Hg$_5$Cl$_4$ [C2/m]
functional: the Wannier-Mott model (on r2SCAN's masses and permittivity)
Wannier-Mott exciton binding energy: 0.178 eV
Wannier-Mott exciton radius: 7.1 Å

Na3H(OH)2 [C2]
functional: the Wannier-Mott model (on r2SCAN's masses and permittivity)
Wannier-Mott exciton binding energy: 1.296 eV
Wannier-Mott exciton radius: 2.3 Å

Li$_2$BaCdAs$_2$ [P3m1]
functional: the Wannier-Mott model (on r2SCAN's masses and permittivity)
Wannier-Mott exciton binding energy: 0.009 eV
Wannier-Mott exciton radius: 82.3 Å

NaCaAlH$_6$ [F-43m]
functional: the Wannier-Mott model (on r2SCAN's masses and permittivity)
Wannier-Mott exciton binding energy: 0.262 eV
Wannier-Mott exciton radius: 7.2 Å

LiBaH$_3$ [Pm-3m]
functional: the Wannier-Mott model (on r2SCAN's masses and permittivity)
Wannier-Mott exciton binding energy: 0.152 eV
Wannier-Mott exciton radius: 10.6 Å

Pb2(CO3)I2 [P21/c]
functional: the Wannier-Mott model (on r2SCAN's masses and permittivity)
Wannier-Mott exciton binding energy: 0.127 eV
Wannier-Mott exciton radius: 9.8 Å

YGeSbO$_6$ [P312]
functional: the Wannier-Mott model (on r2SCAN's masses and permittivity)
Wannier-Mott exciton binding energy: 0.513 eV
Wannier-Mott exciton radius: 3.9 Å